Compound, System, Functional, Remark, Segregation energy from a substitutional site in bulk TiSi2 (negative if bound) (most stable site) [eV]
Ru on the Si site at the (113) twin boundary in C54 TiSi2, "one solute atom per 0.72 nm², Miller indices for the setting with short a, intermediate b and long c", PBEsol, not checked against measurements, -2.25